Calculated properties

Formula  Symmetry  Theory  Formation energy per atom [eV atom⁻¹]
Ho₃Ni₆Si₂  Im3̄m  r2SCAN meta-GGA  -0.7